{"compound": "monoclinic ordered Zn0.5Hg0.5Se0.75Te0.25", "space_group": "Pm, no. 6", "system": "pressurized to 8 GPa", "method": "DFT-PBEsol", "ρ [g/cm³]": 8.332, "⟨d_NN⟩ [Å]": 2.442, "min. Te–1NN distance [Å]": 2.579, "largest Te–ligand distance in the first coordination shell [Å]": 2.781, "relative change in volume ΔV/V_0 [%]": -16.69}
{"compound": "Nb", "space_group": "Im-3m", "method": "DFT-PBE", "ρ [g/cm³]": 8.549, "⟨d_NN⟩ [Å]": 2.862, "cell parameter a [Å]": 3.305, "avg. NN distance at the Nb site (8 neighbors) [Å]": 2.862, "experiment": "density 8.58 g/cm³ (bcc), a = 3.294 Å"}
{"compound": "tetragonal Mg2GeZnO4", "space_group": "P4/mmm, no. 123", "method": "DFT-r2SCAN", "ρ [g/cm³]": 4.936, "⟨d_NN⟩ [Å]": 2.190, "cell parameter a [Å]": 4.387, "lattice parameter c [Å]": 4.381, "avg. NN distance at the Ge site (6 neighbors) [Å]": 2.193}
{"compound": "monoclinic CuInSi2O6", "space_group": "C2/c, no. 15", "method": "DFT-PBEsol", "ρ [g/cm³]": 3.824, "⟨d_NN⟩ [Å]": 1.687, "cell parameter a [Å]": 11.01, "lattice constant b [Å]": 11.29, "lattice parameter c [Å]": 5.227, "conventional unit-cell parameter β [°]": 118.0}
{"compound": "orthorhombic ordered Sr0.5Ca0.5PbO3", "space_group": "Imm2, no. 44", "method": "DFT (LDA)", "ρ [g/cm³]": 7.566, "⟨d_NN⟩ [Å]": 2.193, "cell parameter a [Å]": 5.840, "lattice constant b [Å]": 8.241, "lattice parameter c [Å]": 5.820, "avg. NN distance at the Pb site (6 neighbors) [Å]": 2.156}
{"compound": "monoclinic PbCdTe2", "space_group": "Cm, no. 8", "method": "r2SCAN+rVV10", "ρ [g/cm³]": 6.963, "⟨d_NN⟩ [Å]": 2.874, "cell parameter a [Å]": 12.99, "lattice constant b [Å]": 4.492, "lattice parameter c [Å]": 4.697, "conventional unit-cell parameter β [°]": 90.47}
{"compound": "cubic ScHg3C", "space_group": "Pm-3m, no. 221", "method": "DFT (LDA)", "ρ [g/cm³]": 11.36, "⟨d_NN⟩ [Å]": 2.482, "cell parameter a [Å]": 4.584, "avg. NN distance at the Hg site (2 neighbors) [Å]": 2.292}
{"compound": "tetragonal ordered AuCl0.75Br0.25", "space_group": "P4/mmm, no. 123", "method": "DFT-PBEsol", "ρ [g/cm³]": 10.57, "⟨d_NN⟩ [Å]": 2.879, "cell parameter a [Å]": 3.432, "lattice parameter c [Å]": 13.00, "Au-site bond distance averaged over the first neighbor shell [Å]": 3.060}